DFT results

According to HSE, an interstitial hydrogen atom (Hᵢ) in rhombohedral perovskite BiAlO₃ has a (+1/-1) defect level above the top of the valence band of 3.81 eV and a (+1/-1) defect level below the bottom of the conduction band of 0.33 eV.
At the r2SCAN with HSE06 band edges level, an interstitial copper atom (Cuᵢ) in ferroelectric orthorhombic HfO₂ (remark: further charges may be stable) shows a number of unpaired electrons in the +3 charge state of 0.00, a number of unpaired electrons in the +2 charge state of 1, a number of unpaired electrons in the +1 charge state of 0.00 and a number of unpaired electrons in the -1 charge state of 0.00.
At the HSE level, a (001)-oriented surface of Cu₃In₂GaSe₆ (C2, monoclinic) (top layer CuInSe₂, then CuSe, from the bulk band edges) shows an E_vac − E_CBM of 4.67 eV.
At the r2SCAN with HSE06 band edges level, an oxygen interstitial (Oᵢ) in inverse spinel Zn₂SnO₄ (Imma, orthorhombic) (in the growth that favours it most) shows a formation energy (EF = Eg/2) of 3.20 eV.
At the r²SCAN level, a (100)-oriented surface of Rb₃PO₄ (Pnma, orthorhombic) (top layer O, then 2 Rb) shows an occupied surface-state energy referenced to the valence band top of 0.52 eV, an unoccupied surface-state depth (Ec − Ess) of 0.37 eV and a direction-averaged surface stress (tensile positive) of 0.3 N/m.
At the r²SCAN level, a (100)-oriented surface of cubic BaTiO₃ (top layer a half layer of TiO₂, then BaO, from the bulk band edges) shows an E_vac − E_CBM of 3.94 eV. In experiments on BaTiO3 (P4mm), the electron affinity is 3.82 eV.
According to r²SCAN, a (001)-oriented surface of Y₃TaO₇ (Cmcm, orthorhombic) (top layer Y₂O₃, then 2 O and, on the other side, top layer 2 O, then YTa) has an averaged surface energy E_surf of 1.43 J/m2, an occupied surface-state energy referenced to the valence band top of 0.63 eV, an unoccupied surface-state depth (Ec − Ess) of 0.31 eV and an average isotropic surface stress (positive = tensile) of 0.7 N/m.
At the r²SCAN level, a (10-10)-oriented surface of 2H delafossite CuAlO₂ (top layer CuO₂, then 2 Al) shows an outward shift δz of outer Cu atoms with respect to mid-slab of 0.00 Å and an outward shift δz of outer O atoms with respect to mid-slab of -0.02 Å.
According to r2SCAN+rVV10 with HSE06 band edges, oxygen on the iodine site (OI) in RbI₃ (Pnma, orthorhombic) (site 4c at 0.34 0.25 0.35) has a (+1/0) defect level above the top of the valence band of 1.00 eV, a (+1/0) defect level below the bottom of the conduction band of 1.58 eV, a (0/-1) defect level above the top of the valence band of 1.10 eV and a (0/-1) defect level below the bottom of the conduction band of 1.48 eV.
At the r2SCAN+rVV10 level, CaCo (R-3m, rhombohedral) shows a formation energy from the elements of 0.11 eV atom⁻¹.
At the r2SCAN with HSE06 band edges level, N vacancy in ScGa7N8 (Cm) (site 2a at 0.76 0 0.65) (remark: further charges may be stable) shows a zero-phonon line for electron capture in charge state +2 of 2.68 eV, a Franck–Condon shift for electron capture at charge +2 of 0.78 eV, an avg. phonon energy (e⁻ capture at q = +2) of 41 meV, a lower bound to the Huang-Rhys S factor for electron capture at a centre in charge state +2 of 19.2, a configuration-coordinate crossing-point barrier for electron capture by the +2 charge state of 1.16 eV and an emission peak energy for radiative electron capture in charge state +2 of 1.90 eV.
At the r²SCAN level, a (01-1)-oriented surface of BiMgO(AsO₄) (P-1, triclinic) (top layer O, then O) shows an occupied surface-state energy referenced to the valence band top of 0.51 eV and a direction-averaged surface stress (tensile positive) of 0.2 N/m.
At the HSE level, a substitutionally disordered alloy of La₁.₂₅Lu₀.₇₅O₃ (Ia-3, cubic) shows a calculated band-gap energy of 4.84 eV.
According to r²SCAN, a (100)-oriented surface of AlCr₅Se₈ (F-43m, cubic) (top layer a half layer of Cr, then 2 Se) has a workfunction of 4.63 eV.
According to HSE, nitrogen on the sulfur site (NS) in ScAsS₃ (Pnma, orthorhombic) (site 4c at 0.3 0.25 0.21) has a (+1/-1) defect level above the top of the valence band of 0.66 eV and a (+1/-1) defect level below the bottom of the conduction band of 0.93 eV.
According to HSE, interstitial nickel diffusion in β-Ga₂O₃ (q=+1, unpaired electrons: 1) has a barrier to migration in the [0 1 0] direction of 0.08 eV.
According to r²SCAN, a (110)-oriented surface of ZnAlCrS₄ (Imma, orthorhombic) (top layer a half layer of Zn, then 2 S) has a local moment on the chromium atoms nearest the surface of 2.69 μ_B.
According to r2SCAN with HSE06 band edges, fluorine on the oxygen site (FO) in ABW-type RbAlSiO₄ (site 4a at 0.01 0.41 0.52) has a (+1/0) defect level above the top of the valence band of 5.12 eV, a (+1/0) defect level below the bottom of the conduction band of 1.13 eV, a (0/-1) defect level above the top of the valence band of 5.21 eV and a (0/-1) defect level below the bottom of the conduction band of 1.04 eV.
According to r2SCAN with HSE06 band edges, an interstitial hydrogen atom (Hᵢ) in alpha-NbO₂ (remark: further charges may be stable; The perfect crystal gains by a distortion that a defect or a carrier set off in another calculation, so it is probably unstable at 0 K, and these numbers are for the undistorted form) has a (+1/-1) defect level above the top of the valence band of 1.23 eV and a (+1/-1) defect level below the bottom of the conduction band of 0.27 eV.
At the r2SCAN+rVV10 level, a (010)-oriented surface of wurtzite-stannite Ag₂HgSnSe₄ (top layer 2 Se, then 2 Ag) shows a surface formation energy of 0.25 J/m2.
At the r2SCAN with HSE06 band edges level, gallium on the carbon site (GaC) in 4H-SiC (site 2b at 1/3 2/3 0.44) (remark: further charges may be stable) shows a ZPL (h⁺ capture at q = -1) of 1.81 eV, a Franck-Condon shift dFC for capture of a hole by a center of charge -1 of 0.34 eV, a mean phonon energy of the q → q + 1 hole-capture transition with q = -1 of 81 meV, a lower-bound estimate of the Huang–Rhys parameter S for hole trapping in charge state -1 of 4.2, a classical NMP hole-capture barrier (initial charge state -1) of 1.60 eV and a luminescence band maximum for radiative capture of a hole by the defect with charge -1 of 1.47 eV.
At the r²SCAN level, a (121)-oriented surface of Ba₇Ge₆ (Pnma, orthorhombic) (top layer a half layer of Ba₄Ge₄, then Ba₃Ge) shows a direction-averaged surface stress (tensile positive) of 0.4 N/m.
At the r2SCAN with HSE06 band edges level, chlorine on the oxygen site (ClO) in La₂Ta₃O₈S₂ (Pnnm, orthorhombic) (site 8h at 0.06 0.4 0.26, in the growth that favours it most) (remark: further charges may be stable) shows a charge-state +1 formation energy (EF at the VB maximum) of 1.44 eV, a charge-state 0 formation energy (EF at the VB maximum) of 2.49 eV and a charge-state -1 formation energy (EF at the VB maximum) of 4.68 eV.
At the r²SCAN level, a (110)-oriented surface of SrPt₄Ag (F-43m, cubic) (top layer a half layer of Pt, then SrPt₂Ag) shows a workfunction of 4.20 eV.